Simulation summary

Q: What does r²SCAN give for Al1 C2 Fe2 Ga1 La4 (I4/mmm, no. 139) (remark: doubtful: the cell and its end members may not have kept one structure)?
A: The energy relative to the composition-weighted average of La2FeGaC and La2FeAlC in their P4/mmm forms is 1.295 meV per atom.